Al12 Mo1 Ti2 W1 in I4/mmm, neutral Mo antisite on the Ti site, 32-atom supercell, referenced to the pure elements
functional: PET-OMAD-S (machine-learned potential)
energy of formation: 0.44 eV